DFT results

formula  case  theory  remark  quadrupole coupling C_Q of ⁶⁷Zn [MHz]  field-gradient asymmetry η
low-density a-InGaZnO4 (ρ = 4.75 g/cm³)  Zn atom (bonded to 4 O; 3.23 Å from the defect) at an O vacancy holding one H (charge +1; as H on metal; the missing O was bonded to 1 In and 2 Ga; nearest metals In at 2.0 Å, Ga at 2.7 Å, Ga at 2.9 Å, Zn at 3.2 Å and Zn at 3.3 Å)  r2SCAN  such values missed their lab check; a learned potential made the glass; includes a lasting rearrangement of the glass; the sign means little, as η is near 1  28.0  0.99